Relaxed structures from a DFT study of OH adsorbed on Rh(211) precovered with 1.7 (MeCp) per nm²

They can include metastable forms and reference structures, such as a clean host or a free molecule. Learned potentials proposed many of the starting structures, and made any amorphous part.

A slab (C18H22ORh120), relaxed in rev-vdW-DF2 with the first 60 atoms held:
161
Lattice="13.4753 0 0 -2.6951 13.2031 0 0 0 25" pbc="T T F"
Rh 6.738 0 6
Rh -0.27 1.32 6
Rh 6.199 2.641 6
Rh -0.808 3.961 6
Rh 5.66 5.281 6
Rh -1.347 6.601 6
Rh 5.121 7.922 6
Rh -1.887 9.242 6
Rh 4.582 10.562 6
Rh -2.426 11.883 6
Rh 2.156 0.44 6.778
Rh 8.624 1.76 6.778
Rh 1.617 3.081 6.778
Rh 8.085 4.401 6.778
Rh 1.078 5.721 6.778
Rh 7.546 7.042 6.778
Rh 0.539 8.362 6.778
Rh 7.007 9.682 6.778
Rh 0 11.002 6.778
Rh 6.468 12.323 6.778
Rh 11.05 0.88 7.556
Rh 4.043 2.2 7.556
Rh 10.511 3.521 7.556
Rh 3.504 4.841 7.556
Rh 9.972 6.161 7.556
Rh 2.965 7.482 7.556
Rh 9.433 8.802 7.556
Rh 2.426 10.122 7.556
Rh 8.894 11.443 7.556
Rh 1.887 12.763 7.556
Rh 0 0 8.334
Rh 6.468 1.32 8.334
Rh -0.539 2.641 8.334
Rh 5.929 3.961 8.334
Rh -1.078 5.281 8.334
Rh 5.39 6.601 8.334
Rh -1.617 7.922 8.334
Rh 4.851 9.242 8.334
Rh -2.156 10.562 8.334
Rh 4.312 11.883 8.334
Rh 8.894 0.44 9.112
Rh 1.887 1.76 9.112
Rh 8.355 3.081 9.112
Rh 1.347 4.401 9.112
Rh 7.816 5.721 9.112
Rh 0.808 7.042 9.112
Rh 7.277 8.362 9.112
Rh 0.27 9.682 9.112
Rh 6.738 11.002 9.112
Rh -0.269 12.323 9.112
Rh 4.312 0.88 9.89
Rh 10.78 2.2 9.89
Rh 3.773 3.521 9.89
Rh 10.241 4.841 9.89
Rh 3.234 6.161 9.89
Rh 9.702 7.482 9.89
Rh 2.695 8.802 9.89
Rh 9.163 10.122 9.89
Rh 2.156 11.443 9.89
Rh 8.624 12.763 9.89
Rh 13.191 1.315 10.649
Rh 6.178 2.642 10.664
Rh 12.645 3.968 10.658
Rh 5.646 5.28 10.662
Rh 12.114 6.6 10.662
Rh 5.112 7.916 10.661
Rh 11.573 9.237 10.668
Rh 4.562 10.557 10.661
Rh 11.035 11.874 10.651
Rh 4.023 13.199 10.658
Rh 2.132 0.419 11.417
Rh 8.601 1.767 11.392
Rh 1.584 3.076 11.401
Rh 8.059 4.406 11.422
Rh 1.06 5.74 11.422
Rh 7.533 7.026 11.418
Rh 0.526 8.35 11.425
Rh 6.988 9.67 11.399
Rh -0.023 10.997 11.425
Rh 6.447 12.318 11.385
Rh 11.043 0.889 12.171
Rh 4.048 2.188 12.193
Rh 10.511 3.528 12.226
Rh 3.503 4.855 12.192
Rh 9.97 6.154 12.195
Rh 2.968 7.485 12.185
Rh 9.439 8.79 12.2
Rh 2.425 10.127 12.21
Rh 8.889 11.454 12.199
Rh 1.885 12.757 12.186
Rh 6.468 1.312 13.033
Rh 12.92 2.645 13.01
Rh 5.922 3.966 13.042
Rh 12.392 5.286 13.023
Rh 5.388 6.612 13.038
Rh 11.855 7.91 13.024
Rh 4.849 9.252 13.029
Rh 11.314 10.562 13.037
Rh 4.312 11.885 13.041
Rh 10.77 13.197 13.017
Rh 8.853 0.423 13.681
Rh 1.85 1.777 13.676
Rh 8.341 3.04 13.678
Rh 1.324 4.364 13.669
Rh 7.25 8.392 13.68
Rh 0.243 9.669 13.668
Rh 6.718 11.02 13.694
Rh 7.759 5.713 13.83
Rh -0.338 12.329 13.824
Rh 0.755 7.015 13.9
Rh 3.717 3.503 14.398
Rh 2.692 8.782 14.438
Rh 9.098 10.143 14.409
Rh 4.239 0.886 14.461
Rh 10.76 2.182 14.45
Rh 10.168 4.809 14.489
Rh 3.191 6.111 14.477
Rh 9.638 7.491 14.467
Rh 2.079 11.434 14.464
Rh 8.601 12.731 14.466
O 11.509 0.96 15.967
H 12.464 1.158 16.043
C 7.912 5.767 15.991
C 0.732 6.242 15.983
C 0.685 7.673 16.031
C -0.214 12.424 15.981
H -0.134 5.588 16.091
H 7.868 2.909 16.236
H -0.23 8.248 16.183
C 0.824 11.406 16.247
C 3.129 0.521 16.276
C 8.968 4.77 16.315
H 6.874 5.56 16.277
C 2.109 5.825 16.317
C 8.509 7.094 16.268
C 2.038 8.181 16.346
H -1.255 12.239 16.271
C 2.903 7.005 16.538
H 0.564 10.389 16.533
C 4.519 0.309 16.582
H 2.563 1.403 16.583
C 10.186 5.486 16.586
C 9.902 6.92 16.571
H 7.911 7.96 16.553
C 2.062 12.063 16.554
H 2.332 4.848 16.75
C 8.609 3.424 16.875
H 4.858 7.839 16.92
H 6.477 1.11 16.969
H 9.484 2.767 16.982
H 10.542 7.662 17.05
H 2.179 9.063 16.98
H 2.924 11.606 17.045
H 5.162 2.304 17.11
H 11.052 5.054 17.091
C 5.437 1.255 17.297
H 4.719 6.097 17.264
C 4.188 7.059 17.311
H 8.146 3.553 17.873
H 5.4 1.074 18.387
H 3.985 7.286 18.373

A slab (C18H22ORh120), relaxed in rev-vdW-DF2 with the first 60 atoms held:
161
Lattice="13.4753 0 0 -2.6951 13.2031 0 0 0 25" pbc="T T F"
Rh 6.738 0 6
Rh -0.27 1.32 6
Rh 6.199 2.641 6
Rh -0.808 3.961 6
Rh 5.66 5.281 6
Rh -1.347 6.601 6
Rh 5.121 7.922 6
Rh -1.887 9.242 6
Rh 4.582 10.562 6
Rh -2.426 11.883 6
Rh 2.156 0.44 6.778
Rh 8.624 1.76 6.778
Rh 1.617 3.081 6.778
Rh 8.085 4.401 6.778
Rh 1.078 5.721 6.778
Rh 7.546 7.042 6.778
Rh 0.539 8.362 6.778
Rh 7.007 9.682 6.778
Rh 0 11.002 6.778
Rh 6.468 12.323 6.778
Rh 11.05 0.88 7.556
Rh 4.043 2.2 7.556
Rh 10.511 3.521 7.556
Rh 3.504 4.841 7.556
Rh 9.972 6.161 7.556
Rh 2.965 7.482 7.556
Rh 9.433 8.802 7.556
Rh 2.426 10.122 7.556
Rh 8.894 11.443 7.556
Rh 1.887 12.763 7.556
Rh 0 0 8.334
Rh 6.468 1.32 8.334
Rh -0.539 2.641 8.334
Rh 5.929 3.961 8.334
Rh -1.078 5.281 8.334
Rh 5.39 6.601 8.334
Rh -1.617 7.922 8.334
Rh 4.851 9.242 8.334
Rh -2.156 10.562 8.334
Rh 4.312 11.883 8.334
Rh 8.894 0.44 9.112
Rh 1.887 1.76 9.112
Rh 8.355 3.081 9.112
Rh 1.347 4.401 9.112
Rh 7.816 5.721 9.112
Rh 0.808 7.042 9.112
Rh 7.277 8.362 9.112
Rh 0.27 9.682 9.112
Rh 6.738 11.002 9.112
Rh -0.269 12.323 9.112
Rh 4.312 0.88 9.89
Rh 10.78 2.2 9.89
Rh 3.773 3.521 9.89
Rh 10.241 4.841 9.89
Rh 3.234 6.161 9.89
Rh 9.702 7.482 9.89
Rh 2.695 8.802 9.89
Rh 9.163 10.122 9.89
Rh 2.156 11.443 9.89
Rh 8.624 12.763 9.89
Rh 11.575 9.238 10.649
Rh 13.192 1.319 10.663
Rh 6.19 2.635 10.661
Rh 12.652 3.955 10.667
Rh 5.641 5.276 10.659
Rh 12.113 6.593 10.652
Rh 5.101 7.918 10.658
Rh 4.561 10.564 10.663
Rh 11.029 11.889 10.66
Rh 4.029 13.202 10.662
Rh 2.138 0.459 11.424
Rh 8.612 1.745 11.417
Rh 1.604 3.069 11.426
Rh 8.066 4.388 11.399
Rh 1.054 5.717 11.428
Rh 7.527 7.036 11.384
Rh 0.515 8.339 11.42
Rh 6.986 9.689 11.39
Rh -0.032 10.997 11.402
Rh 6.443 12.328 11.421
Rh 11.049 0.873 12.196
Rh 4.046 2.203 12.185
Rh 10.519 3.51 12.202
Rh 3.504 4.846 12.207
Rh 9.969 6.174 12.201
Rh 2.961 7.476 12.186
Rh 9.428 8.811 12.171
Rh 2.431 10.11 12.191
Rh 8.895 11.449 12.226
Rh 1.886 12.776 12.191
Rh 13.47 0.004 13.024
Rh 6.466 1.332 13.038
Rh 12.934 2.63 13.026
Rh 5.928 3.972 13.029
Rh 12.393 5.281 13.034
Rh 5.392 6.604 13.035
Rh 11.851 7.915 13.017
Rh 4.852 9.234 13.031
Rh 11.305 10.565 13.013
Rh 4.305 11.888 13.041
Rh 8.328 3.11 13.681
Rh 1.324 4.392 13.673
Rh 7.795 5.737 13.693
Rh 7.234 8.344 13.678
Rh 0.236 9.694 13.677
Rh 6.721 10.963 13.674
Rh -0.292 12.284 13.669
Rh 8.836 0.433 13.828
Rh 1.834 1.736 13.9
Rh 0.742 7.041 13.853
Rh 3.776 3.499 14.437
Rh 10.176 4.861 14.411
Rh 9.136 10.101 14.445
Rh 2.101 11.425 14.398
Rh 4.266 0.829 14.478
Rh 10.715 2.207 14.471
Rh 3.167 6.153 14.459
Rh 9.671 7.457 14.463
Rh 2.627 8.815 14.46
Rh 8.546 12.728 14.489
C 8.98 0.482 15.988
C 1.8 0.976 15.982
C 1.779 2.407 16.034
C 0.883 7.107 16.029
O 9.768 8.873 16.003
H 0.924 0.337 16.092
H 0.874 2.998 16.187
H 10.705 9.089 16.177
H 6.198 10.828 16.241
H 7.938 0.282 16.27
C 3.171 0.535 16.313
C 9.587 1.803 16.27
C 3.139 2.891 16.349
H -0.864 5.847 16.314
C 1.97 6.119 16.256
H -1.215 7.579 16.316
C 1.53 8.427 16.273
C 7.33 12.676 16.311
C 3.985 1.701 16.539
C 3.2 6.8 16.548
C 11.248 0.178 16.588
C 10.978 1.615 16.574
H 8.995 2.672 16.559
H 1.73 5.104 16.571
C -0.475 6.828 16.63
C 2.926 8.237 16.554
H 0.947 9.295 16.586
H 0.684 12.754 16.738
H 5.948 2.508 16.932
C 6.956 11.332 16.869
H 3.298 3.77 16.985
H 4.083 6.36 17.014
H 3.588 8.97 17.016
H 7.822 10.661 16.962
H 11.624 2.35 17.056
H 9.413 12.941 17.097
H 5.788 0.764 17.262
C 5.269 1.732 17.315
H -0.411 6.841 17.735
H 6.512 11.467 17.873
H 5.066 1.954 18.378

A slab (C18H22ORh120), relaxed in rev-vdW-DF2 with the first 60 atoms held:
161
Lattice="13.4753 0 0 -2.6951 13.2031 0 0 0 25" pbc="T T F"
Rh 6.738 0 6
Rh -0.27 1.32 6
Rh 6.199 2.641 6
Rh -0.808 3.961 6
Rh 5.66 5.281 6
Rh -1.347 6.601 6
Rh 5.121 7.922 6
Rh -1.887 9.242 6
Rh 4.582 10.562 6
Rh -2.426 11.883 6
Rh 2.156 0.44 6.778
Rh 8.624 1.76 6.778
Rh 1.617 3.081 6.778
Rh 8.085 4.401 6.778
Rh 1.078 5.721 6.778
Rh 7.546 7.042 6.778
Rh 0.539 8.362 6.778
Rh 7.007 9.682 6.778
Rh 0 11.002 6.778
Rh 6.468 12.323 6.778
Rh 11.05 0.88 7.556
Rh 4.043 2.2 7.556
Rh 10.511 3.521 7.556
Rh 3.504 4.841 7.556
Rh 9.972 6.161 7.556
Rh 2.965 7.482 7.556
Rh 9.433 8.802 7.556
Rh 2.426 10.122 7.556
Rh 8.894 11.443 7.556
Rh 1.887 12.763 7.556
Rh 0 0 8.334
Rh 6.468 1.32 8.334
Rh -0.539 2.641 8.334
Rh 5.929 3.961 8.334
Rh -1.078 5.281 8.334
Rh 5.39 6.601 8.334
Rh -1.617 7.922 8.334
Rh 4.851 9.242 8.334
Rh -2.156 10.562 8.334
Rh 4.312 11.883 8.334
Rh 8.894 0.44 9.112
Rh 1.887 1.76 9.112
Rh 8.355 3.081 9.112
Rh 1.347 4.401 9.112
Rh 7.816 5.721 9.112
Rh 0.808 7.042 9.112
Rh 7.277 8.362 9.112
Rh 0.27 9.682 9.112
Rh 6.738 11.002 9.112
Rh -0.269 12.323 9.112
Rh 4.312 0.88 9.89
Rh 10.78 2.2 9.89
Rh 3.773 3.521 9.89
Rh 10.241 4.841 9.89
Rh 3.234 6.161 9.89
Rh 9.702 7.482 9.89
Rh 2.695 8.802 9.89
Rh 9.163 10.122 9.89
Rh 2.156 11.443 9.89
Rh 8.624 12.763 9.89
Rh 5.109 7.922 10.65
Rh 13.193 1.314 10.664
Rh 6.18 2.633 10.659
Rh 12.646 3.956 10.657
Rh 5.64 5.279 10.654
Rh 12.106 6.601 10.657
Rh 11.577 9.244 10.66
Rh 4.565 10.564 10.667
Rh 11.037 11.88 10.667
Rh 4.031 13.197 10.661
Rh 2.145 0.422 11.417
Rh 8.614 1.742 11.404
Rh 1.601 3.069 11.394
Rh 8.055 4.394 11.399
Rh 1.046 5.716 11.393
Rh 7.515 7.06 11.431
Rh 0.515 8.368 11.398
Rh 6.984 9.669 11.436
Rh -0.019 11.011 11.423
Rh 6.46 12.32 11.417
Rh 11.059 0.875 12.193
Rh 4.047 2.19 12.197
Rh 10.516 3.51 12.191
Rh 3.493 4.856 12.2
Rh 9.964 6.176 12.187
Rh 2.957 7.489 12.173
Rh 9.434 8.805 12.185
Rh 2.43 10.121 12.227
Rh 8.898 11.45 12.217
Rh 1.89 12.755 12.193
Rh 0.003 0.006 13.039
Rh 6.469 1.318 13.022
Rh -0.537 2.645 13.03
Rh 5.912 3.954 13.026
Rh 12.389 5.282 13.041
Rh 5.376 6.6 13.01
Rh 11.851 7.93 13.037
Rh 4.84 9.241 13.017
Rh -2.152 10.571 13.034
Rh 4.317 11.894 13.028
Rh 1.862 1.786 13.681
Rh 8.316 3.097 13.671
Rh 1.322 4.413 13.693
Rh 7.787 5.685 13.665
Rh 0.759 7.024 13.684
Rh 0.257 9.648 13.686
Rh 6.716 10.992 13.669
Rh 8.825 0.448 13.815
Rh 7.221 8.335 13.91
Rh -0.315 12.322 13.856
Rh 3.706 3.541 14.408
Rh 10.185 4.823 14.392
Rh 9.163 10.1 14.443
Rh 4.258 0.897 14.464
Rh 10.7 2.208 14.463
Rh 3.2 6.13 14.464
Rh 9.66 7.43 14.472
Rh 2.658 8.775 14.455
Rh 2.107 11.411 14.466
Rh 8.539 12.755 14.482
C 8.902 0.553 15.964
O 3.242 7.526 16.018
C 7.209 7.554 15.986
C 7.179 8.986 16.042
C -0.148 12.371 16.039
H 6.347 6.895 16.104
H 7.856 0.377 16.239
H 4.169 7.726 16.25
H 6.275 9.576 16.206
H -1.975 11.206 16.232
C 7.239 12.736 16.245
C 3.194 0.487 16.283
C 9.55 1.854 16.26
C 8.582 7.122 16.311
C 0.932 11.376 16.278
H -2.198 12.96 16.309
C 8.538 9.478 16.357
C 9.39 8.289 16.543
H 6.979 11.718 16.532
C 11.165 0.189 16.574
C 4.589 0.295 16.556
H 2.61 1.352 16.605
C 10.934 1.641 16.588
H 8.978 2.738 16.552
H 0.711 10.352 16.585
C -1.528 12.14 16.604
C 2.163 12.061 16.558
H 8.796 6.137 16.733
H 12.878 2.51 16.932
H 11.371 9.064 16.932
H 5.25 1.031 17.017
H 8.685 10.357 16.996
H 3.041 11.615 17.028
H 9.302 12.932 17.108
H 11.526 3.638 17.157
C 11.845 2.596 17.302
H 11.184 7.329 17.255
C 10.677 8.302 17.314
H -1.483 12.097 17.711
H 11.855 2.381 18.386
H 10.481 8.527 18.378
